Formula & Space group & System & Theory & Calculated electronic band gap [eV] \\
\hline
Zr4ZnGeC2 & P-6m2 & -1.2% uniaxial strain along [11-20] & DFT (PBE) & 0.00 \\